Simulation summary

| Formula | Symmetry | Case | Method | Mean distance from Sb to its 4 nearest neighbours [Å] |
|---|---|---|---|---|
| Ga3AlP2Sb2 | Cm, no. 8 | - | r²SCAN | 2.604 |
| In2Al2SbAsP2 | Pmm2, no. 25 | 3 + 3 superlattice | GGA-PBEsol | 2.682 |